Computed values

## tetragonal AlAuTa₂ [#139], (100) surface plane, 5.8 Å film
r²SCAN results
mean distance to the nearest neighbour: 2.704 Å
distance between the film's outermost nuclei: 3.883 Å
shortest distance between two atoms: 2.648 Å